Calculated properties

r2SCAN+rVV10 predicts that chalcopyrite magnesium germanium arsenide(001) surface has a surface energy of 0.9 J/m2.